Calculated properties

La2Ti2O7 [C2/m], neutral Ti vacancy, 33-atom cell, from the pure elements by r²SCAN+rVV10 → formation energy 13.82 eV
orthorhombic WMo₂Ge₆ [Immm], (010) facet, 8.2 Å slab by optB88-vdW → density of states within about 0.2 eV of the Fermi level 0.688 states/eV per atom
hexagonal ScAl₂ [P6/mmm], (112̄0) facet, 8.9 Å slab by mBEEF → density of states within about 0.2 eV of the Fermi level 0.527 states/eV per atom
Ca4MgAu [F-43m], Li substituting for Mg, 1 in 4 by MACE-MPA-0 (machine-learned potential) → substitution energy 0.20 eV
monoclinic Sc₆P₃Sb₂Bi [C2/m] by rMS-RPBEl (remark: doubtful: it includes the strain energy of another functional's geometry) → formation energy -1.18 eV/atom
orthorhombic Mg₂VO₃ [Immm], substitutional nitrogen impurity at the oxygen site (site 2 of 2), on 1 of 18 sublattice sites by r²SCAN+rVV10 (remark: doubtful) → net spin moment of the cell 0.002 μB, largest spin moment on one atom 2.269 μB
VSiO3 [C2/c], (001) surface, 5.0 Å film by HSE (remark: not the ground state) → electron affinity 3.63 eV
tetragonal Ca₂Ir₄ZnGa₃ [P4̄m2], substitutional aluminum impurity at the gallium site (5-fold site), x_Al = 16.7% by LDA → density of states within about 0.4 eV of the Fermi level 0.375 states/eV per atom